Crystal, Symmetry, Method, Frequency of the lowest Γ-point optical mode (negative values denote imaginary frequencies) [cm^-1], Average lattice thermal conductivity at room temperature [W/m-K], Directionally averaged lattice thermal conductivity at room temperature without isotope scattering [W/m-K]
α-TiNBr, #59, r2SCAN+D3(BJ), 73.42, 11.51, 11.71